Simulation summary

tetragonal Ag₈Al₄Y (I4/mmm, tetragonal)
functional: r²SCAN
hyperbolic spectral bandwidth Δ(ħω): 0.00 eV
absorptive part ε2 of the interband dielectric function averaged from 800 to 2500 nm: 44